Calculated properties

Formula & Space group & System & observed & Method & Electron affinity (EA) [eV] \\
\hline
brookite titania(010) surface & - & outermost layer O, subsurface Ti, from the bulk band edges & TiO2 (rutile, P42/mnm): electron affinity = 4 eV & HSE06 & 5.04 \\
Bi4MnS7(31-1) surface & C2/m, no. 12 & outermost layer S, subsurface Bi, from the bulk band edges & - & HSE06 & 3.73 \\
Cs2MgCl4(101) surface & Pnma, no. 62 & outermost layer half a plane of Cl, subsurface half a plane of Cl and CsMg, from the bulk band edges & - & HSE06 & 1.66 \\
dicobalt chloride trihydroxide(31-1) surface & C2/m, no. 12 & outermost layer Co2O4H4, subsurface OHCl, from the bulk band edges & - & r2SCAN+U & 2.39 \\